Task: estimate the r²SCAN result for orthorhombic ScSi in Pnma.
Answer: modulus of rigidity (G) 80 GPa and E-modulus 192 GPa